According to LAK on r2SCAN geometries, a Zn atom (bonded to 3 O; to 4 O without the defect; 1.70 Å from the defect) at an O vacancy with one H 3.5 Å away (charge -1; as H on metal; the missing O was bonded to 3 In and 1 Zn; the metals nearest to the vacant site are Zn at 1.5 Å, Zn at 1.7 Å, Zn at 1.8 Å, Zn at 2.4 Å and Zn at 3.2 Å) in amorphous InGaZnO4 (a-InGaZnO4) (remark: such values missed their lab check; a learned potential made the glass; metals trap two of the electrons, and in HSE06 such forms are almost never as stable as charge +1; includes a lasting rearrangement of the glass) has an electric quadrupole interaction constant C_Q(⁶⁷Zn) of 16.6 MHz. According to HSE, a chlorine-for-arsenic substitution in ordered AlSb0.125As0.875 (F-43m) (ordered alloy, 24g, 4 Al first neighbours averaging 2.47 Å, elemental-reservoir limit with zero chemical potential offsets) (remark: not checked against measurements) has a formation energy ΔEf with the Fermi level at the center of the bandgap of 1.00 eV, a ground-state defect charge for EF − EV = Eg/2 of 2 e, an E_form at the VBM (q = +2) of -0.66 eV and an E_form at the VBM (q = 0) of 1.17 eV. At the CCSD(T)//ωB97X-D3(BJ) level, the gas-phase protolysis SiH3OCH3 + H2 → SiH4 + CH3OH shows a ΔH of reaction at 298 K of 76.0 kJ mol⁻¹. According to ωB97X-D3(BJ), a gas-phase ligand-exchange intermediate (reactants NbI5 + TiCl4, products NbClI4 + TiCl3I) (singlet, with both the reactant and the product bonds) has a r(Nb–I) of the scissile bond of 2.80 Å, a niobium-iodine bond order from Mayer analysis for the bond that the reaction breaks of 0.82, a r(Ti–Cl) of the scissile bond of 2.54 Å, a titanium-chlorine bond order from Mayer analysis for the bond that the reaction breaks of 0.48, a Nb-Cl internuclear distance for the bond formed in going from reactants to products of 2.47 Å and a Mayer bond index of the Nb-Cl bond that the reaction creates of 0.75. At the PBEsol on HSE06 geometries level, an O vacancy (charge +2; 3.0 Å into the amorphous Al2O3 from the interface at the Ga face (0001) of Al0.25Ga0.75N; nearest its centre are O at 2.0 Å, Al at 2.1 Å and O at 2.3 Å) in a stack of Al2O3-on-Al0.25Ga0.75N heterostructure with (0001) substrate orientation (remark: atoms' shifts narrowly missed their lab check; one small model of the interface; the glass has partly ordered) shows a defect-induced ΔEB(O 1s) (initial state, one atom 2.8 Å from the defect center, higher of 2 distinct values there) of 1.15 eV, a defect-induced ΔEB(O 1s) (initial state, one atom 2.9 Å from the defect center, lower of 2 distinct values there) of 0.60 eV, a defect-induced ΔEB(O 1s) (initial state, one atom 2.9 Å from the defect center, higher of 2 distinct values there) of 0.70 eV, an initial-state shift in the 2p binding energy of one aluminum atom caused by the defect centered 3.0 Å away of 0.79 eV and an initial-state shift in the 2p binding energy of one aluminum atom caused by the defect centered 3.2 Å away of 1.00 eV. According to r2SCAN+rVV10, Si,Ti-codoped polar orthorhombic HfO2 (Pca2₁) with 6.25% Si and 6.25% Ti on the cation sites (unstressed, disorder represented by a single Hf28Si2Ti2O64 quasirandom cell) (remark: the polar phase is strongly distorted) has an ECN(O) of 2.9 and an average first-shell bond length of O of 2.057 Å. According to RPBE on r2SCAN+rVV10 geometries, a short-circuited metal-insulator-metal stack (metal: V(111), insulator: wurtzite AlN(0001)) (8 cation layers thick, bcc V strained to match the film, abrupt interfaces, single domain) (remark: not checked against measurements; an electrode reconstructed) has a normal component of the electric field within the film (negative if directed against the polarisation) of -1.5 MV/cm. According to r2SCAN+rVV10, a single Cl atom on a pristine freestanding 1H-WSe2 monolayer (at the transition state for permeation) (remark: bonds of the sheet break open; new bonds form within the sheet; within the noise) has an ω_harm of the guest (3rd highest mode, frozen sheet) of 67 cm⁻¹. At the r2SCAN on HSE06 geometries level, a nitrogen-for-oxygen substitution complexed with a lithium-for-magnesium substitution in magnesia (charge 0, spin 1, about C2v symmetry, nucleus: O with 6 Mg at 2.09 to 2.11 Å, 3.01 Å from the atom with the most spin, mean of 2 alike) (remark: in a test radical the isotropic part was over 25% off the all-electron value) shows a ¹⁷O hyperfine coupling (Axx + Ayy + Azz)/3 of 1.68 MHz and an electron–nuclear dipolar coupling constant T for ¹⁷O (A∥ = A_iso + 2T) of -0.09 MHz. At the HSE06-D3(BJ)//r2SCAN+rVV10 level, the etch step (*Ge)2(*GeCl)SiCl + Cl2(g) → (*Ge)(*GeCl)SiCl2 + *GeCl (Cl2 breaking the Si-Ge back bond) on (2×1) Si0.5Ge0.5(100) with one chlorine atom chemisorbed on each atom of the surface dimers (reacting Si: initial d(Si-Cl) = 2.04 Å, d(Si-Ge) = 2.38, 2.39, 2.46 Å, 2.39 Å bond broken, 1.22 nm² supercell) (remark: not checked against measurements; one random arrangement of the alloy) shows an energy of the product state with respect to the non-interacting reactants of -1.50 eV. At the transition-state theory on ωB97M-V//PBE0-D3(BJ) with Lindemann falloff level, the gas-phase reaction Sc(Me-amd)3 → Sc(CH3NC(CH3)NCH2)(Me-amd) + HMe-amd (HMe-amd: N,N'-dimethylacetamidine, Me-amd: N,N'-dimethylacetamidinate) (remark: this method missed its lab check on main-group rates; the saddle lies below the separated products; a bond opens before this saddle, over an unknown barrier) shows a log10 of the upper-bound first-order rate constant (s⁻¹) at 300 °C under 100 Pa of N2 of -8.3. At the r2SCAN-D4//ωB97X-D3(BJ) level, the gas-phase abstraction MoH2(EtCp)2 + CH3 → MoH2(cyclo[C(CH2CH2)CHCHCHCH])(EtCp) + CH4 (remark: the same calculation in ωB97M-V missed its lab check on transition metals' reaction enthalpies) shows a ΔH of reaction at 298 K of -16.0 kJ mol⁻¹. At the GGA-PBEsol level, randomly placed Ti atoms on Sc sites in Al3Sc (Pm-3m) (12.0 per 100 lattice sites, or 48% of the Sc sites) shows a shortest Ti–Ti distance of 3.96 Å, a minimum Ti–Sc nearest-neighbor distance of 3.95 Å, a minimum Ti–Al nearest-neighbor distance of 2.77 Å, a shortest Sc–Sc distance of 3.95 Å, a minimum Sc–Al nearest-neighbor distance of 2.80 Å and a shortest Al–Al distance of 2.78 Å. At the r²SCAN level, an O atom (bonded to 2 In and 1 Ga; 2.88 Å from the defect) at interstitial H (charge -1; as H on metal; nearest metals In at 1.8 Å, In at 2.1 Å, Ga at 2.7 Å, Ga at 2.8 Å and In at 3.2 Å) in amorphous InGaZnO_x (In/Ga/Zn molar ratio 2/3/1) (remark: such values missed their lab check; a learned potential made the glass; the structure isn't a minimum in HSE06; usually not the lowest form at this charge; includes a lasting rearrangement of the glass) shows a nuclear quadrupole coupling constant C_Q of ¹⁷O of 4.88 MHz and a quadrupolar asymmetry parameter ηQ of 0.32. According to r2SCAN+rVV10, silver (111) surface, bare before adsorption, with 6.9 × 10¹⁴ S atoms/cm² adsorbed (lateral cell area of 0.86 nm²) (remark: a rebuilt layer, which a real surface needn't reach) has a N_broken (back bonds, per cell) of 19. According to PBEsol at r2SCAN's lattice, a nitrogen-for-arsenic substitution complexed with antisite gallium on the arsenic sublattice in gallium(III) arsenide (charge -1, Cs symmetry, local vibrational mode: the highest of 3) (remark: the cell may be too small) has a harmonic frequency calculated in the 64-atom host supercell with one k-point of 478 cm⁻¹.